crystal & case & functional & remark & result \\
\hline
tetragonal (P4mm) BaTiO3(001) sandwiched between short-circuited Fe(001) electrodes & 17 cation planes thick, ending in TiO2, bcc Fe strained to fit the film, abrupt single-domain model & r2SCAN+rVV10 & this method missed its lab check; carriers spilled into the film in r2SCAN+rVV10, so barriers and fields reflect a pinned band edge, not the interface; electrons in the film probably pin an interface's barrier; includes any change in the interface's bonding & change in the electron barrier on polarization switching (pointing away from the electrode minus toward it) 0.25 eV \\
interstitial hydrogen at the coincidence boundary between RuAl(110) and the O-terminated (0001) surface of α-quartz SiO2 & most stable site, one solute atom per 1.26 nm², matched at 10:6 surface cells, rotated by 0°, SiO2 strained by 1.1% and -1% & r2SCAN meta-GGA & an idealized interface, with no sites tried inside the SiO2; the partner has distorted; may not be fully relaxed; the host has moments that may be an artifact; the interface was relaxed in a higher electronic state & shortest H-Ru distance from the solute 1.77 Å; shortest H-Al distance from the solute 2.11 Å; Bader charge of the H solute -0.36 e; Voronoi volume of the H solute 14.9 Å³ \\